Simulation summary

compound	symmetry	case	functional	remark	result
alpha-alumina	R-3c, #167	Mg_Al, defects of charge -1, no scattering by free electrons or holes, mean over crystal directions	r²SCAN + T-matrix and Boltzmann transport	this method missed its lab check on dopants that give free carriers; the defect's scattering is probably a little low	defect density threshold for 10% suppression of κph at T = 300 K 3.3e+20 cm⁻³
cubic scandium oxide	-	Mg_i	HSE06 hybrid DFT	this charge state isn't settled	dNN(Mg–O) at q = -1 2.00 Å; dNN(Mg–O) at q = -2 2.02 Å; dNN(Mg–O) at q = -3 2.01 Å; dNN(Mg–O) at q = -4 2.00 Å
the gas-phase dissociative ionization e⁻ + TaCl4(SMe) → TaCl4 + SMe⁺ + 2 e⁻	-	-	ωB97M-V//ωB97X-D3(BJ)	not checked against measurements	thermodynamic energy threshold E_thr at 0 K 11.80 eV
amorphous SiO2 with a methylated surface, used as a model of SiOCH, having 2.8 Si-CH3 and 1.4 OH per square nanometer	-	reaction O-H* + Si3H8 → O-SiH(SiH3)2* + H2, 1.45 nm² supercell, gas pressure 10 Pa	transition-state theory on ωB97M-V//r²SCAN+rVV10	not checked against measurements; one patch of a glass that a learned potential made; the slab may have a lower form	base-10 logarithm of the product desorption rate constant in s⁻¹ at 250 °C 12.7